DFT results

HSE12s run on hexagonal triuranium octoxide, starting from the Amm2 structure (remark: doubtful: it includes the strain energy of another functional's geometry) finished: structural energy difference relative to the Cmmm form = 74.53 meV/atom
WC run on NbSi (P6_3/mmc) (remark: doubtful: it includes the strain energy of another functional's geometry) finished: structural energy difference relative to the Cmmm form = -10.16 meV/atom